Computed values

According to DD-r²SCAN, Cl interstitial migration in diamond cubic elemental silicon (path: the lowest for long-range travel, charge +1) (remark: the same calculation in r2SCAN missed its lab check) has a migration volume (positive if pressure raises the barrier) of 2.8 Å3, a lowest slope of migration energy vs. tensile biaxial strain in the (001) plane among hop orientations of -61 meV/%, a biaxial strain sensitivity of the activation energy for migration, (001) plane, tension positive, signed maximum over orientations of 54 meV/%, a min. dE_m/dε over orientations (uniaxial stress ∥ [110], tensile ε > 0) of -57 meV/% and a largest (most positive) strain coefficient of the migration energy among orientations, under uniaxial tension along [110] of 60 meV/%. At the DFT (r2SCAN) level, Zr substituting for Si next to B substituting for Si (Zr_Si–B_Si) in α-quartz silicon(IV) oxide (in the q = -1 charge state) shows a Bader partial charge q on one oxygen atom lying 0.7 Å from the defect center of -1.38 e, a Bader partial charge q on one oxygen atom lying 2.0 Å from the defect center of -1.60 e, a Bader partial charge q on one oxygen atom lying 2.5 Å from the defect center of -1.60 e, a partial charge q from Bader analysis of one O atom 2.6 Å away from the defect center, the lower in signed value of 2 types there of -1.59 e, a Bader charge on a single O atom at 2.6 Å from the defect centre, the higher of 2 distinct values there of -1.47 e and a Bader partial charge q on one oxygen atom lying 2.9 Å from the defect center of -1.47 e. According to DFT (r2SCAN), an O atom (bonded to 3 In and 1 Zn; 3.08 Å from the defect) at an O vacancy (charge 0; the missing O was bonded to 4 In; nearest metals In at 1.6 Å, In at 2.0 Å, In at 2.2 Å, In at 2.6 Å and Ga at 3.7 Å) in amorphous In-Ga-Zn-O (In:Ga:Zn = 4:1:1) (remark: not checked against measurements; a learned potential made the glass; it may ionize in a larger cell; with the core hole its sign may differ) has an O 1s binding energy shift in the initial-state approximation, relative to the O mean in the pristine film of 0.11 eV and an initial-state O 1s core-level shift (CLS) from the same atom's binding energy in the pristine structure of 0.17 eV. According to PBE0-D3(BJ), the gas-phase reaction PH3 + H2O → PH2(OH) + H2 (remark: not checked against measurements) has a reaction enthalpy change, ΔH_rxn (298 K) of 37.0 kJ/mol and a ΔS of reaction at T = 298 K and p = 1 bar of -17 J/(mol K). According to DFT (r2SCAN), a Zn atom (bonded to 4 O; to 5 O without the defect; 3.32 Å from the defect) at an O vacancy holding one H (charge +1; as H on metal; the missing O was bonded to 3 In and 1 Zn; nearest metals Zn at 2.2 Å, In at 2.2 Å, In at 2.3 Å, In at 2.3 Å and Zn at 3.4 Å) in amorphous In-Zn oxide (In:Zn = 2:1) (remark: not checked against measurements; a learned potential made the glass; without the cell's charged background, about 0.2 eV higher per unit of positive charge; with the core hole its sign may differ) has a Zn 1s binding energy shift in the initial-state approximation, relative to the Zn mean in the pristine film of 0.03 eV and an initial-state Zn 1s core-level shift (CLS) from the same atom's binding energy in the pristine structure of 0.24 eV. According to scalar-relativistic PBE0, the Zn + Sb system (two neutral atoms in free space) (most stable electronic state found, E = 0 for the dissociated atoms) (remark: not checked against measurements) has an interaction energy at a separation of 2.2 Å of 0.500 eV, an interaction energy at a separation of 2.4 Å of 0.026 eV and an interaction energy at a separation of 2.6 Å of -0.240 eV. At the r²SCAN+rVV10 level, AlMeCl2 adsorbed on fluorinated monoclinic HfO2(-111), with 18.3 F per nm² (associative (non-dissociative) adsorption at 0.76 nm⁻²) (remark: the surface is metastable, as it has a lower form; a bond of the surface opens) shows a total Bader charge summed over the adsorbate atoms, net of nuclear charge of 0.19 e and an adsorption-induced vacuum level shift of -0.58 eV. According to HSE06 on r²SCAN+rVV10 geometries, the 180° domain wall parallel to (31-40) in AlN (wurtzite, P6_3mc) (stepped IDB* (a kink each 3½ cells), propagating through movement of those kinks) (remark: not checked against measurements) has a σ_DW of 276.2 mJ/m² and an E_a for one-step motion of the whole domain wall, per unit area of 145.5 mJ/m². At the B2GP-PLYP-D3(BJ)//ωB97X-D3(BJ) level, the gas-phase dissociative electron attachment e⁻ + SiMe2(OMe)2 → SiMe2(OMe) + OCH3⁻ (remark: not checked against measurements) shows a thermochemical threshold at 0 K of 3.68 eV. According to r²SCAN with HSE06 band edges, Al substituting for Hf (Al_Hf) in ordered Hf0.5Zr0.5O2 (space group P21, monoclinic) (ordered alloy) (remark: this method missed its lab check on levels) has a zero-phonon energy for electron capture at a centre of charge 0 of 4.61 eV, an E_rel (e⁻ capture at q = 0) of 1.31 eV, a ⟨ħω⟩ (e⁻ capture, initial q = 0) of 54 meV, a lower bound on the Huang–Rhys factor S for electron capture in charge state 0 of 24.4, a classical energy barrier to non-radiative electron capture by the defect in charge state 0 of 2.07 eV and an emission FWHM at room temperature for electron capture in charge state 0 of 0.71 eV. According to RPBE, CdTe (space group F-43m) (in shear on (111) along [1-10], other stresses relaxed) has a Cauchy shear stress at 42% shear strain of 2.25 GPa and a Cauchy shear stress at 45.5% shear strain of 2.04 GPa. According to HSE06 on r²SCAN+rVV10 geometries, (Lu, Nb) co-doped monoclinic ZrO2 (P21/c) with 3.12% Lu and 3.12% Nb on the cation sites (cell and ions relaxed to zero stress, single Zr30LuNbO64 SQS cell) (remark: not checked against measurements) has a theoretical energy gap (counting any defect levels) of 4.59 eV.